Compound	System	Theory	Remark	Work of separation between the interfacial NiSi2 layer and the rest of the NiSi2 [J/m^2]
the coincidence interface of Si-terminated NiSi2(111) with Ta-terminated WC-type TaN(0001)	matched at 7:12 surface cells, rotated by 10.9°, TaN strained by -1% and -1%	DFT-r2SCAN	not checked against measurements; an idealized interface	2.13